Calculated properties

gaseous Si(nBu)Cl, name: butylchlorosilicon / ωB97M-V//ωB97X-D3(BJ) (remark: not checked against measurements) / adiabatic ionization potential: 7.98 eV
gaseous AsCl2Br, name: bromodichloroarsine / CCSD(T)//ωB97X-D3(BJ) (remark: not checked against measurements) / adiabatic ionization potential: 10.13 eV / vertical first electron affinity: 0.27 eV / electron affinity (adiabatic): 1.85 eV / vertical detachment energy (VDE) of the anion: 3.86 eV
gaseous CoOI, name: iodooxocobalt / CCSD(T)//ωB97X-D3(BJ) (remark: not checked against measurements) / IE_ad (rearranged cation structure): 9.58 eV / electron affinity (adiabatic): 2.87 eV
gaseous AlBr2, name: aluminium dibromide / r²SCAN-D4//ωB97X-D3(BJ) / adiabatic ionization potential: 7.68 eV
gaseous Ga(CH2Ph)Cl2, name: (benzyl)dichlorogallium / PBE0-D3(BJ)//ωB97X-D3(BJ) (remark: not checked against measurements) / adiabatic ionization potential: 8.31 eV / electron affinity (adiabatic): 1.42 eV / vertical detachment energy (VDE) of the anion: 2.55 eV
gaseous CF3CH2OCF2CHF2, name: 1,1,2,2-tetrafluoroethyl 2,2,2-trifluoroethyl ether / r²SCAN-D4//ωB97X-D3(BJ) / adiabatic ionization potential: 10.64 eV
gaseous IrCl2Br, name: bromodichloroiridium / PBE0-D3(BJ)//ωB97X-D3(BJ) (remark: not checked against measurements; a ground state's spin is unsure) / adiabatic ionization potential: 9.34 eV / electron affinity (adiabatic): 3.25 eV / vertical detachment energy (VDE) of the anion: 3.43 eV
gaseous Mo(CO)2(N2), name: dicarbonyl(dinitrogen)molybdenum / PBE0-D3(BJ)//ωB97X-D3(BJ) (remark: not checked against measurements; a ground state's spin is unsure) / adiabatic ionization potential: 7.58 eV
gaseous CH2FCF2, name: 1,1,2-trifluoroethyl radical / r²SCAN-D4//ωB97X-D3(BJ) / adiabatic ionization potential: 8.35 eV
gaseous HNMe2, name: dimethylamine / r²SCAN-D4//ωB97X-D3(BJ) / adiabatic ionization potential: 7.94 eV
gaseous TiCl3(OEt), name: trichloro(ethoxo)titanium / ωB97M-V//ωB97X-D3(BJ) (remark: not checked against measurements; the ion is at best metastable) / adiabatic ionization potential: 10.36 eV
gaseous NiFCl, name: chlorofluoronickel / PBE0-D3(BJ)//ωB97X-D3(BJ) (remark: not checked against measurements; a ground state's spin is unsure) / adiabatic ionization potential: 11.47 eV
gaseous Mo(NtBu)(NMe2), name: (tert-butylimido)(dimethylamido)molybdenum / PBE0-D3(BJ)//ωB97X-D3(BJ) (remark: not checked against measurements; a ground state's spin is unsure) / adiabatic ionization potential: 6.21 eV
gaseous GeS, name: germanium monosulfide / B2GP-PLYP-D3(BJ)//ωB97X-D3(BJ) (remark: not checked against measurements) / adiabatic ionization potential: 9.93 eV / vertical first electron affinity: 0.42 eV / electron affinity (adiabatic): 0.58 eV / vertical detachment energy (VDE) of the anion: 0.64 eV
gaseous CdF2, name: cadmium difluoride / CCSD(T)//ωB97X-D3(BJ) (remark: not checked against measurements) / adiabatic ionization potential: 12.97 eV / vertical first electron affinity: 0.63 eV / electron affinity (adiabatic): 1.36 eV / vertical detachment energy (VDE) of the anion: 2.53 eV
gaseous Ga(CF3)3, name: tris(trifluoromethyl)gallium / PBE0-D3(BJ)//ωB97X-D3(BJ) (remark: not checked against measurements) / adiabatic ionization potential: 10.13 eV / vertical first electron affinity: 1.44 eV / electron affinity (adiabatic): 2.22 eV / vertical detachment energy (VDE) of the anion: 3.37 eV
gaseous AlEt2, name: diethylaluminium / PBE0-D3(BJ)//ωB97X-D3(BJ) / adiabatic ionization potential: 6.08 eV
gaseous SiCl2Br, name: bromodichlorosilyl radical / CCSD(T)//ωB97X-D3(BJ) / adiabatic ionization potential: 7.74 eV
gaseous GaCl2(NSi2H6), name: dichloro(disilylamido)gallium / ωB97M-V//ωB97X-D3(BJ) (remark: not checked against measurements) / adiabatic ionization potential: 9.40 eV / vertical first electron affinity: 0.11 eV / electron affinity (adiabatic): 1.70 eV / vertical detachment energy (VDE) of the anion: 3.12 eV
gaseous CoI(CO), name: carbonyliodocobalt / ωB97M-V//ωB97X-D3(BJ) (remark: not checked against measurements; a ground state's spin is unsure) / adiabatic ionization potential: 8.45 eV
gaseous CH2CFCF2 / ωB97M-V//ωB97X-D3(BJ) (remark: not checked against measurements) / adiabatic ionization potential: 8.01 eV
gaseous HfF3(OMe2), name: (dimethyl ether)trifluorohafnium / ωB97M-V//ωB97X-D3(BJ) (remark: not checked against measurements) / adiabatic ionization potential: 5.57 eV
gaseous NbF4(NHMe), name: tetrafluoro(methylamido)niobium / r²SCAN-D4//ωB97X-D3(BJ) (remark: not checked against measurements; the ion is at best metastable) / adiabatic ionization potential: 9.05 eV
gaseous Ir(CO)(NO), name: carbonyl(nitrosyl)iridium / ωB97M-V//ωB97X-D3(BJ) (remark: not checked against measurements; unsure, as CCSD(T) disagrees; the double hybrid and the other functionals disagree) / adiabatic ionization potential: 8.38 eV